crystal, symmetry, theory, result
lisiguangite (BiCuPtS3), -, DFT (r2SCAN), density 7.72 g/cm³; energy above competing phases -44 meV/atom; cohesive energy 3.90 eV/atom
tetragonal TlThN, "P4/nmm, No. 129", DFT (r2SCAN), density 10.52 g/cm³; energy above competing phases -113 meV/atom; cohesive energy 5.54 eV/atom; states at Fermi level 0.45 per eV per atom
cubic Zr4Cu2N, "Fd-3m, No. 227", hybrid DFT (HSE06), density 7.24 g/cm³; energy above competing phases 7 meV/atom
rhombohedral Mg3In2Se6, "R-3m, No. 166", r2SCAN+rVV10, density 4.77 g/cm³; energy above competing phases 13 meV/atom; cohesive energy 3.56 eV/atom
Hf15Ti16FeAl16, P-3m1, DFT (r2SCAN), density 7.58 g/cm³; energy above competing phases 45 meV/atom; cohesive energy 5.17 eV/atom; states at Fermi level 0.79 per eV per atom
ScTe5, Cmcm, hybrid DFT (HSE06), density 5.31 g/cm³; energy above competing phases 54 meV/atom
triclinic CuAu2SbO4, "P1, No. 1", DFT (r2SCAN), density 8.79 g/cm³; energy above competing phases 399 meV/atom; cohesive energy 3.53 eV/atom
kesterite-type Cu2MgSnS4, -, DFT (r2SCAN), density 4.01 g/cm³; energy above competing phases 20 meV/atom; cohesive energy 3.80 eV/atom